DFT results

| compound | space group | case | method | result |
|---|---|---|---|---|
| Cs2SrSnI6 | Pmn21 | - | r²SCAN | net magnetic moment μ 0.0 Bohr magnetons per atom |
| Fe8 Mo1 Ti3 | No. 160 | - | r²SCAN | net magnetic moment μ 1.3 Bohr magnetons per atom |
| Co2 Mo2 Si2 Zr3 | No. 4 | - | r²SCAN | formation energy per atom -0.5 eV atom⁻¹ |
| N2 S1 Ti2 | No. 194 | double counting: fixed, bands: pbesol, kelvin: 600 | PBEsol+DMFT at 600 K with a fixed double counting | magnetic-ion PDOS normalized to the total DOS at the poorer DMFT gap edge (0 when the gap is absent or determined by a wide band) 0.00 % |
| MnFe6(PO4)8 | Pm | - | r²SCAN+U | ρ 3.53 g cm⁻³; DOS at the Fermi level 0.096 per eV per atom |
| As1 Ta1 Te1 | No. 71 | - | r²SCAN | volume per atom 21 A^3/atom |
| Mg1 Ni1 Pt1 S4 Zn1 | No. 102 | - | r²SCAN | volume per atom 19 A^3/atom |
| Cr1 Nb3 Sb8 | No. 6 | - | r²SCAN | highest magnetic moment on any atom 3.08 μB; spontaneous magnetization 0.00 T; absolute spin polarisation at the Fermi level 0.00 %; FM stabilisation energy against the most favourable competing order -23 meV per magnetic atom |